Calculated properties

a free-standing (010) film of 7 cation layers cut from polar orthorhombic (Pca21) Hf0.5Zr0.5O2 (polar axis c, Hf and Zr in alternate planes, bare) was studied in r2SCAN+rVV10 (remark: not checked against measurements), where its polar displacement of the cations relative to the anions in the film's middle (out-of-plane magnitude) equals 0.004 Å.
Within r2SCAN+rVV10, a slab model of the tetragonal HfO₂ (110) surface (P42/nmc, free-standing, 6 cation layers) (indexed on a 3.6 × 3.6 × 5.2 Å cell, with 1 NH3 taken up on each face per 26 Å² cell) (remark: not checked against measurements; it may have no barrier to the lower form; only metastable) is found to have a polar displacement of the cations relative to the anions in the film's middle (in-plane magnitude) of 0.026 Å and a polar displacement of the cations relative to the anions in the film's middle (out-of-plane magnitude) of 0.000 Å.